Calculations on the complex formed by a lithium substitutional on gallium and a sulfur substitutional on nitrogen in wurtzite gallium mononitride (in its lowest form at each charge) with hybrid DFT (HSE06) (remark: not checked against measurements) yield an Ω_rel at q = 0 of 11.9 Å³, a biaxial strain coefficient of the formation energy, (001) plane, tensile strain positive, charge state q = 0 of -259 meV/%, a strain sensitivity of the defect formation energy under [100] uniaxial tensile stress, signed minimum over orientations (q = 0) of -100 meV/% and a dE_f/dε for uniaxial stress ∥ [100] (ε > 0 in tension, q = 0, max. over orientations) of -82 meV/%.
With optB88-vdW on rev-vdW-DF2 geometries, we obtain for an ordered monolayer of the alcohol C18H38O (R-OH → RO* + ½ H2, R = octadecyl) on bare Ta(110) surface (4.35 molecules per nm², 1 per cell) (remark: this kind of calculation missed its lab check; such changes were mostly too negative; noisy by about 0.05 eV) a Φ_coated − Φ_uncoated of -2.37 eV.